{"compound": "Si dangling bond (backed by two O and one Si) with Al in place of the Si near the interface of SiO2 on Si(110)", "system": "1.4 Å into the amorphous SiO2 from interface 1", "method": "HSE06", "remark": "one site in one model; shallow levels aren't counted", "Fermi-level-independent charge state within the band gap of Si [e]": 0.00}
{"compound": "Si dangling bond (backed by two Si and one O) with added NH2 near the interface of HfO2/SiO2 on Si(001)", "system": "0.5 Å into the Si from interface 4, the lower (001) face of Si against SiO2", "method": "HISS", "remark": "one site in one model; shallow levels aren't counted; a lower structure may be missing; its depth differs with its charge", "Fermi-level-independent charge state within the band gap of Si [e]": 0.00}